Computed values

* Y2Se3 (P-3m1), under +2.25% shear between [1-100] and [0001]: DFT-PBEsol hole effective mass m_h* harmonically averaged over directions 0.258 mₑ, optical transition energy (median) 4.259 eV, total energy per atom referenced to zero strain 1.560 meV atom⁻¹, shear stress 0.861 GPa
* MnNiTe2O8 (P-3m1): DFT-r2SCAN (remark: doubtful) hole effective mass m_h* harmonically averaged over directions 0.772 mₑ
* Ga5Al2Sb7 (I-4m2): DFT-PBEsol hole effective mass m_h* harmonically averaged over directions 0.061 mₑ
* ordered Mg0.5Zn0.5CN2 (R-3m): DFT-HSE06 (remark: doubtful) hole effective mass m_h* harmonically averaged over directions 1.277 mₑ
* ordered Al0.5Ga0.5PTe2Se2 (P1), -0.5% [100] uniaxial strain: DFT-r2SCAN (remark: doubtful) hole effective mass m_h* harmonically averaged over directions 0.512 mₑ
* PbH3F2NOS (P-1), external pressure of 0.5 GPa: r2SCAN+D3(BJ) (remark: doubtful) hole effective mass m_h* harmonically averaged over directions 4.025 mₑ
* SrCaFeH6 (F-43m): DFT (LDA) (remark: doubtful) hole effective mass m_h* harmonically averaged over directions 8.927 mₑ
* CsK2I3 (P-3m1): TASK hole effective mass m_h* harmonically averaged over directions 1.763 mₑ
* Cd3MnS3Se (Amm2): DFT-HSE06 hole effective mass m_h* harmonically averaged over directions 0.356 mₑ, largest local spin magnetic moment μ_spin 4.480 Bohr magnetons, optical transition energy (median) 6.754 eV
* CsTlCu2I4 (I222): DFT-r2SCAN hole effective mass m_h* harmonically averaged over directions 5.311 mₑ
* Cs2KYBr6 (Fm-3m), biaxially strained by +2.4% in the (001) plane: DFT-PBEsol (remark: doubtful) hole effective mass m_h* harmonically averaged over directions 1.788 mₑ
* SeO2 (P212121), at 2 GPa: r2SCAN+D3(BJ) (remark: doubtful) hole effective mass m_h* harmonically averaged over directions 4.210 mₑ